revTPSS run on TiSnS4(110) slab (space group Imma), thickness t = 10.0 Å finished: ionization energy = 6.25 eV
PBEsol run on MgZnSi2O6 (space group Cm) finished: volume = 10.2 Å³/atom
LDA run on MoSeTe (space group R3m), sheet, 1 layer (remark: doubtful) finished: electron affinity = 4.21 eV
MACE-MPA-0 (machine-learned potential) run on wurtzite InN, neutral V(In), in the nitrogen-rich limit, using a cell of 36 atoms finished: formation energy = 4.47 eV